{"formula": "HfO2(-111) (monoclinic, clean surface)", "case": "surface Hf atom (bonded to 6 O, and to Cl of the adsorbate; 1.2 Å below the adsorbate-free surface's top heavy atom; one of 5 alike) beside reacted Si2Cl6 (split into Cl4Si2 (on Hf and O) and 2 × Cl (on Hf)), coverage 0.76 × 10¹⁴ cm⁻²", "xc": "PBEsol ΔSCF on r2SCAN+rVV10 geometries", "remark": "its lab check passed, but had no case like this; other products may be lower; less sure for a transition metal in a compound", "Hf 4f7/2 BE shift from the substrate signal [eV]": 0.12}
{"formula": "gas-phase dissociative electron attachment e⁻ + SnMe3(Me-amd) → SnMe3⁻ + Me-amd", "case": "Me-amd: N,N'-dimethylacetamidinato", "xc": "r2SCAN-D4//ωB97X-D3(BJ)", "remark": "not checked against measurements", "0 K thermochemical threshold energy [eV]": 1.36}
{"formula": "HgTaS2", "sg": "R-3m", "case": "r2SCAN structure", "xc": "r2SCAN + Boltzmann transport with a constant mean free path", "remark": "this method missed its lab check; without dispersion, so weakly bound layers or chains may lie too far apart; the lattice has imaginary phonons at 295 K in one or more functionals; so anisotropic that a polycrystal's value can lie far from the mean", "apparent carrier concentration from the magnitude of the mean Hall coefficient at 295 K [×10²² cm⁻³]": 2.31, "Hall mobility μH at 295 K per nanometer of mean free path [cm2/V·s]": 1.35}
{"formula": "SiH2N(C(CH3)(NCH3))(CH3)(ad) on the iridium (111) crystal face", "xc": "r2SCAN+rVV10//rev-vdW-DF2", "remark": "the same calculation in rev-vdW-DF2 missed its lab check", "formation energy relative to CH4(g), NH3(g), SiH4(g) and H2(g) [eV]": 1.27}
{"formula": "wurtzite beryllium monoxide", "case": "Mg atom occupying a Be lattice site (MgBe), q = -2, n_def = 1 × 10²⁰ cm⁻³, no scattering by free carriers", "xc": "r2SCAN + T-matrix and Boltzmann transport", "remark": "this method missed its lab check on dopants that give free carriers; the defect's scattering is probably a little low", "mean inverse phonon lifetime at 3 THz from defect-induced force-constant changes alone [ns⁻¹]": 150, "mean inverse phonon lifetime at 4 THz from defect-induced force-constant changes alone [ns⁻¹]": 400, "mean inverse phonon lifetime at 6 THz from defect-induced force-constant changes alone [ns⁻¹]": 100, "mean inverse phonon lifetime at 8 THz from defect-induced force-constant changes alone [ns⁻¹]": 210, "mean inverse phonon lifetime at 12 THz from defect-induced force-constant changes alone [ns⁻¹]": 230, "mean inverse phonon lifetime at 16 THz from defect-induced force-constant changes alone [ns⁻¹]": 240}
{"formula": "2H-moly disulfide", "case": "Sn atom occupying a S lattice site (SnS)", "xc": "r2SCAN+rVV10", "Sn–S nearest-neighbour bond length for charge +1 [Å]": 2.99, "Sn off-site displacement, q = +1 [Å]": 0.76}
{"formula": "underdense amorphous InGaZnO4 of density 5.53 g/cm³", "case": "O atom (neighbours In at 2.07 Å (which has 6 O), In at 2.10 Å (5 O), In at 2.12 Å (5 O); 2.43 Å from the defect) at an O vacancy (charge +2; the missing O was bonded to 2 In, 1 Ga and 1 Zn; nearest metals Zn at 2.2 Å, In at 2.5 Å, In at 2.6 Å, Ga at 3.0 Å and Ga at 3.3 Å)", "xc": "r2SCAN with a full core hole", "remark": "such values missed their lab check; a learned potential made the glass; includes a lasting rearrangement of the glass", "shift in the O K-edge absorption threshold with respect to the same atom without the defect [eV]": -0.61, "shift in the center of gravity of the O K-edge absorption relative to the same atom without the defect [eV]": -0.27}
{"formula": "gas-phase formation of W(OOH)F5 and HF from WF6 and H2O2 by protonolysis", "xc": "PBE0-D3(BJ)//ωB97X-D3(BJ)", "remark": "the same calculation in ωB97M-V missed its lab check on transition metals' reaction enthalpies", "ΔrH(298 K) [kJ mol⁻¹]": 20.7}
{"formula": "α-quartz silicon(IV) oxide", "case": "As atom occupying a Si lattice site neighboring F at an interstitial site (As(Si)–F(i)), charge +1, spin 1/2, about C1 symmetry, nucleus: Si with 4 O at 1.60 to 1.65 Å, 2.57 Å from the atom with the most spin", "xc": "r2SCAN on HSE06 geometries", "remark": "the isotropic part lacks core polarization", "²⁹Si a_iso [MHz]": 15.3, "²⁹Si dipolar hyperfine coupling T (A∥ = a_iso + 2T) [MHz]": -0.74}
{"formula": "elemental silicon (Si)", "case": "Y on a lattice site (YSi), total magnetic moment 1 μB for q = 0 and 0 μB for q = -1", "xc": "r2SCAN + one-dimensional multiphonon theory with HSE06 coupling", "remark": "from an extrapolated curve; such values missed their lab check badly, and real capture can be far faster", "direct non-radiative multiphonon capture cross-section for electrons at room temperature, defect initially in charge state 0 [cm²]": 2.8e-16}
{"formula": "OH⁻ formation from gaseous RhCl(OH) by electron-induced ion-pair dissociation, leaving RhCl⁺", "xc": "ωB97M-V//ωB97X-D3(BJ)", "remark": "not checked against measurements", "0 K thermochemical threshold energy [eV]": 10.23}
{"formula": "aqueous complex formation ([Cu(H2O)6]^2+ + C3H6NO2^- = [Cu(C3H6NO2)(H2O)4]^+ + 2 H2O)", "case": "ligand, in any protonation state: L-alaninate", "xc": "LC-ωPBE-D3(BJ)/SMD//B3LYP-D4 with no outer waters", "remark": "the same calculation in ωB97M-V/SMD missed its lab check; the method's mean absolute error on like measurements is 8.8 log units", "log K for binding at 25 °C": 21.6}
{"formula": "gaseous SiH2(NHMe2)", "case": "name: (dimethylamine)dihydridosilicon", "xc": "ωB97M-V//ωB97X-D3(BJ)", "remark": "not checked against measurements; the ion is at best metastable", "VDE (fragmented anion, loosely held together) [eV]": 1.27}
{"formula": "SiH3F on the Co/Si-terminated (100) surface of CoSi", "xc": "r2SCAN+rVV10//rev-vdW-DF2", "remark": "the same calculation in rev-vdW-DF2 missed its lab check; some starts fell apart, so it may be short-lived; the slab's lower magnetic state isn't used", "binding energy to the surface (negative if bound) [eV]": -1.37, "formation energy w.r.t. HF(g) + SiH4(g) + H2(g) [eV]": -2.53}
{"formula": "initially unpassivated copper (100) surface with iodine adsorbed to an areal density of 7.9 atoms/nm²", "case": "reaction HI(g) → I(surface) + 1/2 H2(g), surface area of 1.01 nm² per cell", "xc": "r2SCAN+rVV10", "remark": "this method missed its lab check; a rebuilt layer, which a real surface needn't reach", "average reaction energy from zero to this coverage [eV]": -1.67}
{"formula": "columbium (Nb)", "sg": "Im-3m, #229", "case": "Ag on a lattice site (AgNb)", "xc": "r²SCAN", "defect relaxation volume (216-site supercell) [Å³]": -1.2, "minimum interatomic distance between the defect atom and Nb [Å]": 2.91, "Bader charge of the Ag defect atom [e]": -1.10}
{"formula": "transition state of the gas-phase ligand exchange Ir(acac)(CO)2 + SiH2Cl2 → IrCl(CO)2 + SiH2ClOC(CH3)(CHC(CH3)(O))", "case": "singlet path, step 2 of 2; acac: acetylacetonate", "xc": "ωB97X-D3(BJ)", "Si–O separation for the bond created by the reaction [Å]": 1.79, "Si-O Mayer bond order (bond formed by the reaction)": 0.69}
{"formula": "amorphous InZnO_x (In/Zn = 2/1)", "case": "O atom (bonded to 2 In and 2 Zn; 3.99 Å from the defect) at an O vacancy (charge +2; the missing O was bonded to 3 In and 1 Zn; nearest metals Zn at 1.9 Å, In at 2.3 Å, In at 2.6 Å, In at 2.7 Å and In at 3.2 Å)", "xc": "r²SCAN", "remark": "such values missed their lab check; a learned potential made the glass", "C_Q(¹⁷O) [MHz]": -2.19, "EFG tensor asymmetry": 0.35}
{"formula": "hydrolytic cleavage of the gallium–phosphorus bond of the GaP model compound Ga(OH)2(H2O)-PH2 by H3O⁺ in aqueous acid", "case": "no further explicit waters, etchant at 1 mol/L, hydrolysis", "xc": "r2SCAN-D4/SMD//B3LYP-D4", "remark": "this method missed its lab check; the metal has fewer neighbors than in many solids, so may react far more easily than its film; the metal may hold too few waters; with so few waters the separated reactants lie too high, so the etchant seems too reactive; ωB97M-V's barriers on metals are below measured ones", "overall free-energy barrier ΔG‡ (25 °C, largest climb from the reactants or any earlier minimum) [kJ mol⁻¹]": 65.2, "common logarithm of the transition-state theory (TST) rate per bond per second in 1 molar etchant at 25 °C": 1.4}
{"formula": "interstitially incorporated Al in amorphous Ga2O3", "case": "defect charge +1, ensemble average over cells", "xc": "r²SCAN", "remark": "not checked against measurements; a learned potential made the glass; charge or spin leaves the guest in some cells; a lower path may be missing", "barrier to diffuse 10 Å from its lowest-energy site [eV]": 3.50}
{"formula": "bare Pt(111)", "case": "MoCl5 adsorbed on a full inhibitor layer of bis(dimethylamino)dimethylsilane (bound by SiMe2(NMe2)2 → SiC6H17N2* + ½ H2; 1.2 per nm²), 1.67 nm² cell", "xc": "optB88-vdW//r2SCAN+rVV10", "remark": "not checked against measurements; its electronic state is in doubt", "non-dissociative adsorption energy (negative if bound) [eV]": -3.07}
{"formula": "gas-phase formation of Si(CH3)(OCH3)3 and Al(CH3O)(CH3)2 from Si(OCH3)4 and Al(CH3)3 via ligand exchange", "xc": "transition-state theory with Eckart tunneling on PW6B95-D3(BJ)//ωB97X-D3(BJ)", "remark": "not checked against measurements", "log₁₀[k∞(100 °C)/(cm³ molec⁻¹ s⁻¹)]": -19.8, "log₁₀[k∞(200 °C)/(cm³ molec⁻¹ s⁻¹)]": -19.0, "log₁₀[k∞(300 °C)/(cm³ molec⁻¹ s⁻¹)]": -18.4, "log₁₀[k∞(400 °C)/(cm³ molec⁻¹ s⁻¹)]": -18.0}
{"formula": "AuCu3-type ScGa3", "case": "DFT-r2SCAN optimised crystal structure", "xc": "PBEsol + Boltzmann transport with a constant mean free path", "remark": "the same calculation in r2SCAN missed its lab check", "ordinary Hall coefficient R0 in the weak-field limit at 295 K (negative for electron-like carriers) [×10⁻¹⁰ m³/C]": -1.27}
{"formula": "the reaction Mo(HN(CH3)2)(N(CH3)2)2N* → Mo(N(CH3)2)2N* + HN(CH3)2* on Mo/N-terminated β-Mo2N(001)", "xc": "RPBE//rev-vdW-DF2", "remark": "only an estimate, as no saddle converged", "Ea from the adsorbed reactant [eV]": 1.08}
{"formula": "4H-carborundum", "case": "Ge atom occupying a Si lattice site neighboring H at an interstitial site (Ge(Si)–H(i)), 4H, q = +1, Si site (4 × C at 1.89–1.90 Å)", "xc": "r²SCAN", "net Bader charge of one carbon atom located 0.5 Å from the centre of the defect [e]": -2.15, "net Bader charge of one silicon atom located 2.1 Å from the centre of the defect [e]": 2.76, "Si Bader charge averaged over 2 atoms located 2.2 Å from the center of the defect [e]": 2.77, "C Bader charge averaged over 2 atoms located 2.8 Å from the center of the defect [e]": -2.44, "net Bader charge of one carbon atom located 2.9 Å from the centre of the defect [e]": -2.43, "net Bader charge of one carbon atom located 3.3 Å from the centre of the defect [e]": -2.75}
{"formula": "CH3C(CH3)OH adsorbed on the Mo (110) facet", "xc": "rev-vdW-DF2", "minimum adsorbate–surface C–Mo distance [Å]": 2.27, "minimum adsorbate–surface O–Mo distance [Å]": 2.27, "intramolecular C–C bond length of the adsorbed species [Å]": 1.52, "r(C–O) within the adsorbate [Å]": 1.54}
{"formula": "V_O filled by two H in amorphous In-Ga-Zn-O, In:Ga:Zn = 1:1:4", "xc": "HISS", "remark": "a learned potential made the glass; not checked against measurements", "transition energy E(+2/0), standard deviation over sites [eV]": 0.22, "σ[ε(+2/0)] over sites, any downhill hops included for each charge state [eV]": 0.21}
{"formula": "organosilicate glass (SiCOH) with one methyl group to three Si (modelled as Si30C10O55H30)", "case": "one Xe atom, at one cell's bottleneck, centred 1.5 Å from the nearest atom of the undisturbed glass, closest contact Xe to H 2.81 Å", "xc": "r2SCAN+rVV10", "remark": "not checked against measurements; the glass is a bond-switching model", "ETS − E_gas for permeation (TS: highest point of the easiest path through the glass, gas: free-gas reference state) [eV]": 1.01, "bottleneck energy of the easiest diffusion path through the glass, relative to the most stable site [eV]": 1.29, "ΔZPE (permeation barrier) [eV]": 0.01}
{"formula": "clean Co(0001)", "case": "reaction [C4H9S]* + Ru(tmm)(CO)3 → [C4H9S]Ru(tmm)(CO)2* + CO (Ru(tmm)(CO)3 = tricarbonyl(trimethylenemethane)ruthenium) at a full inhibitor layer of butanethiol (bound by BuSH → C4H9S* + ½ H2; 6.1 per nm²), A = 1.47 nm² per cell", "xc": "rev-vdW-DF2//r2SCAN+rVV10", "remark": "not checked against measurements; from a constrained structure, not a true saddle", "saddle-point energy relative to the isolated reactants [eV]": 7.64, "ETS − EIS, with the adsorbed state as initial state (IS) [eV]": 7.87}
{"formula": "zirconium(IV) oxide (ZrO2)", "sg": "P42/nmc, #137", "case": "Ni atom occupying a Zr lattice site (NiZr)", "xc": "r2SCAN with HSE06 band edges", "remark": "less sure for a partly filled d or f shell; the host's gap may be too narrow; this method missed its lab check", "trap level Et − Ev (+4/-1) [eV]": 1.55, "trap depth Ec − Et (+4/-1) [eV]": 4.16, "trap level Et − Ev (-1/-2) [eV]": 2.31, "trap depth Ec − Et (-1/-2) [eV]": 3.40, "trap level Et − Ev (-2/-3) [eV]": 4.84, "trap depth Ec − Et (-2/-3) [eV]": 0.87}
{"formula": "isolated Se⁰–Te⁰ atom pair", "case": "lowest state found, a positive value means Te is the positive end of the dipole", "xc": "scalar-relativistic r2SCAN", "dipole moment with the atoms 1.3 Å apart [D]": -0.52, "dipole moment with the atoms 1.4 Å apart [D]": -0.43, "dipole moment with the atoms 1.5 Å apart [D]": -0.29, "dipole moment with the atoms 1.6 Å apart [D]": -0.12, "dipole moment with the atoms 1.8 Å apart [D]": 0.24, "dipole moment with the atoms 2 Å apart [D]": 0.56}
{"formula": "Ge-O bond breaking by H2O2(aq), without O-O scission, in GeO2 modeled as a Ge(OGeH3)(OH)2-OGeH3 cluster", "case": "3 additional explicit water molecules, 1 M etchant, associative mechanism", "xc": "ωB97M-V/SMD//B3LYP-D4", "remark": "this method missed its lab check; the change with temperature is unreliable; a lower path may exist", "overall free-energy barrier ΔG‡ (80 °C, largest climb from the reactants or any earlier minimum) [kJ mol⁻¹]": 88.9, "common logarithm of the transition-state theory (TST) rate per bond per second in 1 molar etchant at 80 °C": -0.3}